compound & symmetry & system & method & density of states within about 0.4 eV of the Fermi level [states/eV per atom] \\
\hline
strontium magnesium germanide (SrMg4Ge3) & P4/mmm & Ca_Sr center, 1 in 4 & r²SCAN & 0.141 \\
Pd-Ni-Zn compound PdNiZn5 & P4/mmm & V_Ni[0] center, 28-atom cell & r²SCAN & 0.336 \\